Simulation summary

According to GGA-PBEsol, Ge11C (C2, no. 5) has a lowest optical phonon at the zone centre (negative if imaginary) of 47.69 cm⁻¹.

At the GGA-PBEsol level, Cs2GeBr6 (Fm-3m, no. 225) shows a lowest optical phonon at the zone centre (negative if imaginary) of 37.97 cm⁻¹.

At the GGA-PBEsol level, Rb2NaLaF6 (I4/m, no. 87) shows a lowest optical phonon at the zone centre (negative if imaginary) of -37.13 cm⁻¹.

According to PET-MAD-S 1.6 (machine-learned potential), Ti4Mo3 (Cm, no. 8) has a lowest optical phonon at the zone centre (negative if imaginary) of 122.0 cm⁻¹.

According to PET-OMat-S (machine-learned potential), AlBiS2 (P2/c, no. 13) has a lowest optical phonon at the zone centre (negative if imaginary) of 29.30 cm⁻¹.

At the SevenNet-0+D3(BJ) (machine-learned potential) level, CaAgF4 (I41/a, no. 88) shows a lowest optical phonon at the zone centre (negative if imaginary) of 44.24 cm⁻¹.

At the GGA-PBEsol level, Rb2Co2NiS4 (Fmmm, no. 69) shows a lowest optical phonon at the zone centre (negative if imaginary) of 67.89 cm⁻¹.

At the GGA-PBEsol level, Ga3Al2P4Sb (Imm2) shows a lowest optical phonon at the zone centre (negative if imaginary) of 52.24 cm⁻¹.

According to SevenNet-l3i5 (machine-learned potential), BaNi3Ga2 (P-1, no. 2) (remark: doubtful) has a lowest optical phonon at the zone centre (negative if imaginary) of 41.65 cm⁻¹.

At the GGA-PBEsol level, Co2Al (Cmmm, no. 65) shows a lowest optical phonon at the zone centre (negative if imaginary) of 94.58 cm⁻¹.

At the SevenNet-l3i5 (machine-learned potential) level, InGa2N2As (P3m1) shows a lowest optical phonon at the zone centre (negative if imaginary) of 56.10 cm⁻¹.

According to GGA-PBEsol, KBaBi (P63/mmc, no. 194) has a lowest optical phonon at the zone centre (negative if imaginary) of 48.62 cm⁻¹.

According to GGA-PBEsol, SrAgBiSe3 (P21/m, no. 11) has a lowest optical phonon at the zone centre (negative if imaginary) of 32.38 cm⁻¹.

At the GGA-PBEsol level, Pt2Cu3 (P42/m, no. 84) shows a lowest optical phonon at the zone centre (negative if imaginary) of 91.43 cm⁻¹.

At the GGA-PBEsol level, TiCo8 (I4/mmm, no. 139) shows a lowest optical phonon at the zone centre (negative if imaginary) of 158.2 cm⁻¹.

According to rVV10, ScSbSe3 (P21/m, no. 11) has a lowest optical phonon at the zone centre (negative if imaginary) of 48.69 cm⁻¹.

According to PET-OMat-S (machine-learned potential), Na3Ba3As2Bi (P-62m, no. 189) has a lowest optical phonon at the zone centre (negative if imaginary) of 53.20 cm⁻¹.

According to PET-OMat-S (machine-learned potential), Ti2Nb2CN3 (P4mm, no. 99) has a lowest optical phonon at the zone centre (negative if imaginary) of 129.7 cm⁻¹.

According to GGA-PBEsol, Pd3Au8 (C2/m, no. 12) has a lowest optical phonon at the zone centre (negative if imaginary) of 47.45 cm⁻¹.

At the r²SCAN level, NbCrGaC (P63mc) shows a lowest optical phonon at the zone centre (negative if imaginary) of 92.06 cm⁻¹.

At the GGA-PBEsol level, ScHfIr2 (I4/mmm) shows a lowest optical phonon at the zone centre (negative if imaginary) of 115.9 cm⁻¹.

At the GGA-PBEsol level, Ir2NiGe4 (C2/m, no. 12) shows a lowest optical phonon at the zone centre (negative if imaginary) of 94.87 cm⁻¹.

According to GGA-PBEsol, La5Au (P4/mmm, no. 123) has a lowest optical phonon at the zone centre (negative if imaginary) of 38.98 cm⁻¹.

At the SevenNet-l3i5 (machine-learned potential) level, V8Ir (I4/mmm) shows a lowest optical phonon at the zone centre (negative if imaginary) of 82.70 cm⁻¹.